## Ga-substituted rutile TiO₂ (12-f.u. supercell, 2 Ga_Ti, 1 oxygen vacancy), lowest arrangement found, stress-free, space group Pmm2, the ideal rutile cell's axes a ≤ b
r2SCAN+rVV10 results
remark: not checked against measurements; the cell is polar, so this may be a frozen ferroelectric's response; undoped rutile TiO2 comes out much too soft; includes local shifts around the defects
P_ion (formal charges): 2.5 μC/cm2

## (Y, Al) co-substituted perovskite CaTiO₃ (3 Y on Ca sites and 3 Al on Ti sites per 8 formula units), one quasi-random cell, stress-free, space group P1, pseudocubic axes a ≤ b ≤ c
GGA-PBEsol results
remark: not checked against measurements; the perovskite cell's tilts and polarity may come from its cation order; the cell is polar, so this may be a frozen ferroelectric's response; includes local shifts around the defects
P_ion (formal charges): 3.3 μC/cm2